Computed values

Calculations on a Ga atom (bonded to 5 O; 3.85 Å from the defect) at interstitial H (charge +1; as a hydroxyl; nearest metals Ga at 2.4 Å, In at 2.7 Å, Ga at 2.8 Å, Zn at 2.9 Å and In at 3.5 Å) in a-InGaZnO4 at a low density of 5.53 g/cm³ with HSE06 on r²SCAN geometries (remark: such values missed their lab check; a learned potential made the glass) yield a NQCC C_Q for Ga-71 of 9.2 MHz. Calculations on the reaction Si-H* + SiMe3(NMe2) → Si-NMe2* + SiHMe3 (SiMe3(NMe2) = (dimethylamino)trimethylsilane) on (101) face of α-cristobalite (SiO2) bearing 4.9 silicon–hydrogen bonds per square nanometer (1.63 nm² supercell) with ωB97M-V//r²SCAN+rVV10 with a CCSD(T) cluster correction (remark: not checked against measurements) yield an energy of the adsorbed products relative to the separated reactants of -0.69 eV, a net reaction energy with reactants and products at infinite separation of -0.32 eV and an energy cost of desorbing the volatile by-product of 0.37 eV. Calculations on Ru(cyclo[CH2CHCHCHCHCH]) adsorbed on Ru(10-15) with rev-vdW-DF2 (remark: this method missed its lab check) yield an E_form (ref. Ru(s), CH4(g), H2(g)) of 4.12 eV. Calculations on the reaction [C2H5O]* + HfI4 → I* + [C2H5O]HfI3 at a full inhibitor layer of ethanol (bound by EtOH + OH* → C2H5O* + H2O; 5.9 per nm²) on amorphous HfO2 surface with an OH density of 6.7 nm⁻² (1.19 nm² supercell) with optB88-vdW//r²SCAN+rVV10 (remark: not checked against measurements; in the adsorbed product the ligand only bridges to the surface; one patch of a glass that a learned potential made) yield an energy of the adsorbed products relative to the separated reactants of -0.35 eV. Calculations on a shorted capacitor of wurtzite Al0.67Sc0.33N (0001) between Pt(111) electrodes (8 cation planes thick, ordered alloy with zigzag chains of the rarer cation, fcc Pt strained to fit the film, abrupt single-domain model, with 1/3 H added for each outermost cation at its top interface, at the top electrode) with r²SCAN+rVV10 (remark: this method missed its lab check; includes any change in the interface's bonding) yield a Φn(P away from electrode) − Φn(P toward electrode) of -0.15 eV, a change in electron Schottky barrier height on polarization reversal, scaled to a thick film (P away from minus toward the electrode) of -0.14 eV and an effective electrode screening length (λ_eff) of -0.006 Å. With transition-state theory on HSE06-D3(BJ)//r²SCAN+rVV10, we obtain for the reaction N-Ta(NtBu)(NEt2)2* + NH3 → N-Ta(NtBu)(NH2)(NEt2)* + HNEt2 (co-reactant's ligand exchange; following N-H* + Ta(NtBu)(NEt2)3 → N-Ta(NtBu)(NEt2)2* + HNEt2; the grafted Ta is bonded to one NH of the surface) on β-Si3N4(0001) with 6.0 NH2 and 6.0 NH per nm² (1.50 nm² cell) (remark: r2SCAN+rVV10 missed its lab check on barriers) a log₁₀ of the rate of crossing the barrier from the gas, per free site, in s⁻¹, at p = 1 Torr and T = 100 °C of -4.7, a log₁₀ of the rate of crossing the barrier from the gas, per free site, in s⁻¹, at p = 1 Torr and T = 200 °C of -3.2, a log₁₀ of the rate of crossing the barrier from the gas, per free site, in s⁻¹, at p = 1 Torr and T = 300 °C of -2.3, a log₁₀ of the rate of crossing the barrier from the gas, per free site, in s⁻¹, at p = 1 Torr and T = 400 °C of -1.6, a log₁₀ of the first-order rate constant for reaction from the adsorbed state, in s⁻¹, at 100 °C of 0.8 and a log₁₀ of the first-order rate constant for reaction from the adsorbed state, in s⁻¹, at 200 °C of 3.4. Calculations on the reaction Si-H* + SiH2I2 → Si-SiH2I* + HI (ligand exchange on a hydrogen-ended surface) on Si(100)-(2×1), with one H on each dimer atom (1.18 nm² cell) with transition-state theory on rev-vdW-DF2//r²SCAN+rVV10 (remark: not checked against measurements) yield a log₁₀ of the rate of crossing the barrier from the gas, per free site, in s⁻¹, at p = 1 Torr and T = 100 °C of -14.0, a log₁₀ of the rate of crossing the barrier from the gas, per free site, in s⁻¹, at p = 1 Torr and T = 200 °C of -10.8, a log₁₀ of the rate of crossing the barrier from the gas, per free site, in s⁻¹, at p = 1 Torr and T = 300 °C of -8.8, a log₁₀ of the rate of crossing the barrier from the gas, per free site, in s⁻¹, at p = 1 Torr and T = 400 °C of -7.3, a log₁₀ of the first-order rate constant for reaction from the adsorbed state, in s⁻¹, at 100 °C of -6.1 and a log₁₀ of the first-order rate constant for reaction from the adsorbed state, in s⁻¹, at 200 °C of -2.0.